Calculated properties

Rb2LiNbSe4 (Fddd) by r²SCAN+rVV10 → calculated Kane parameter Ep for the transition across the lowest direct bandgap 0.11 eV